Simulation summary

At the SevenNet-l3i5 (machine-learned potential) level, ordered Cu<sub>2</sub>FeSi<sub>0.5</sub>Ge<sub>0.5</sub>S<sub>4</sub> [Pm, monoclinic] shows a lowest optical phonon at the zone centre (negative if imaginary) of 60.31 cm⁻¹.

According to MACE-MPA-0 (machine-learned potential), Pd<sub>2</sub>PtSn [P4/mmm, tetragonal] (-1.5% biaxial strain parallel to (001)) has a lowest optical phonon at the zone centre (negative if imaginary) of 93.86 cm⁻¹.

At the PBEsol+D3 level, BaSnF6 [Fm-3m] (+0.8% biaxial strain in the (001) plane) shows a lowest optical phonon at the zone centre (negative if imaginary) of -35.36 cm⁻¹.

According to r2SCAN, Pt2Mo-type MoNi<sub>2</sub> [Immm, orthorhombic] has a lowest optical phonon at the zone centre (negative if imaginary) of 156.0 cm⁻¹.

At the PBEsol level, ordered Mg<sub>0.25</sub>Hg<sub>0.25</sub>Zn<sub>0.5</sub>Se [P-4m2, tetragonal] shows a lowest optical phonon at the zone centre (negative if imaginary) of 29.09 cm⁻¹.

According to PET-OMAD-S (machine-learned potential), Sn<sub>3</sub>Ge<sub>2</sub>C [I-4m2, tetragonal] (uniaxially strained by +2% along [001]) has a lowest optical phonon at the zone centre (negative if imaginary) of 43.36 cm⁻¹.

According to PBEsol, D03 Fe<sub>3</sub>Ga [Fm-3m, cubic] (sheared by +2.25% between the [001] and [110] axes) has a lowest optical phonon at the zone centre (negative if imaginary) of 203.9 cm⁻¹.

At the MACE-MPA-0 (machine-learned potential) level, Al<sub>4</sub>NP<sub>3</sub> [P3m1, trigonal] shows a lowest optical phonon at the zone centre (negative if imaginary) of 83.56 cm⁻¹.

According to r2SCAN, zircon-type LuVO<sub>4</sub> (uniaxially strained by +2.4% along [001]) has a lowest optical phonon at the zone centre (negative if imaginary) of 100.3 cm⁻¹, a mean electronic relative permittivity of 4.149, a long-wavelength refractive index (mean over directions) of 2.037 and a birefringence (extraordinary less ordinary index) of 0.176.

At the PBEsol level, InAl<sub>2</sub>NP<sub>2</sub> [I-4m2, tetragonal] (sheared by +0.75% between the [100] and [001] axes) shows a lowest optical phonon at the zone centre (negative if imaginary) of 79.43 cm⁻¹, a mean lattice thermal conductivity at 300 K of 12.85 W/(m K), a lattice thermal conductivity across the c axis at 300 K of 15.97 W/(m K) and a mean lattice thermal conductivity at 300 K with a single isotope of each element of 12.86 W/(m K).

According to r2SCAN, Ba<sub>2</sub>CuZn [R3m, rhombohedral] has a lowest optical phonon at the zone centre (negative if imaginary) of 34.76 cm⁻¹.

According to PBEsol, BaMgSn<sub>2</sub>Te<sub>4</sub> [P2/m, monoclinic] has a lowest optical phonon at the zone centre (negative if imaginary) of -26.29 cm⁻¹.

According to r2SCAN, Pb<sub>3</sub>S<sub>2</sub>Se [C2/c, monoclinic] has a lowest optical phonon at the zone centre (negative if imaginary) of 10.49 cm⁻¹.

According to r2SCAN, W<sub>3</sub>S<sub>8</sub>O [Cmmm, orthorhombic] (at 8 GPa) has a lowest optical phonon at the zone centre (negative if imaginary) of -443.2 cm⁻¹.

According to r2SCAN, La<sub>2</sub>Ir<sub>2</sub>Ni [Immm, orthorhombic] (+4.5% biaxial strain parallel to (001)) has a lowest optical phonon at the zone centre (negative if imaginary) of 54.86 cm⁻¹.

At the PET-MAD-S 1.6+D3(BJ) (machine-learned potential) level, SnO<sub>2</sub> [Ibam, orthorhombic] (at 6 GPa) shows a lowest optical phonon at the zone centre (negative if imaginary) of 96.95 cm⁻¹.

According to PBEsol, La<sub>2</sub>CoRh<sub>2</sub>Ni [C2/m, monoclinic] (uniaxially strained by +1.6% along [010]) has a lowest optical phonon at the zone centre (negative if imaginary) of 86.52 cm⁻¹.

According to PET-OMat-S (machine-learned potential), ordered Hg<sub>0.5</sub>Cd<sub>0.25</sub>Zn<sub>0.25</sub>O [I-42m, tetragonal] has a lowest optical phonon at the zone centre (negative if imaginary) of 42.73 cm⁻¹.

At the PBEsol level, Y<sub>3</sub>InS<sub>6</sub> [R3, rhombohedral] shows a lowest optical phonon at the zone centre (negative if imaginary) of 76.54 cm⁻¹, a mean electronic relative permittivity of 7.085, a long-wavelength refractive index (mean over directions) of 2.662 and a birefringence (extraordinary less ordinary index) of -0.023.

At the r2SCAN level, Li<sub>3</sub>NbS<sub>3</sub>Te [R3m, rhombohedral] shows a lowest optical phonon at the zone centre (negative if imaginary) of 60.63 cm⁻¹, a mean electronic relative permittivity of 3.366, a long-wavelength refractive index (mean over directions) of 1.835 and a birefringence (extraordinary less ordinary index) of 0.101.

According to PBEsol, MgGeP<sub>2</sub>O<sub>8</sub> [C2/m, monoclinic] has a lowest optical phonon at the zone centre (negative if imaginary) of 146.6 cm⁻¹, a mean electronic relative permittivity of 3.119 and a long-wavelength refractive index (mean over directions) of 1.766.

According to PET-OMat-S (machine-learned potential), MgAg2SnSe3Te [Cm] has a lowest optical phonon at the zone centre (negative if imaginary) of 28.19 cm⁻¹.

At the PET-OMat-S (machine-learned potential) level, Ta<sub>2</sub>Co<sub>3</sub>Al [Cmmm, orthorhombic] shows a lowest optical phonon at the zone centre (negative if imaginary) of 56.95 cm⁻¹.

At the PBEsol level, Na2MgZrS4 [P2/m] shows a lowest optical phonon at the zone centre (negative if imaginary) of 77.47 cm⁻¹.